First-principles data

1. MgZnSe2 (space group P-4m2), interstitial Si, an ordered alloy: DD-RSH-CAM (remark: a lower state may be missing; a further charge may be stable; this method missed its lab check) q_min (lowest stable charge state) -2 e